MACE-MPA-0 (machine-learned potential) predicts that CuInSnTe4 (space group No. 82) has a formation energy of -0.25 eV atom⁻¹.

PBEsol gives Al2B2PAs3 (space group Cm) an electron effective mass of 0.28 m₀.